LiBr(100)/La2GeI2(0001) interface, coincidence cell 2 by r2SCAN+rVV10 -> work of separation 0.198 J/m², shortest distance across 3.49 Å, interface dipole 0.274 eV